{"formula": "Mn₅S₆", "sg": "P3̄1c", "xc": "r2SCAN", "average Mn Bader charge [e]": 1.30, "average S Bader charge [e]": -1.08}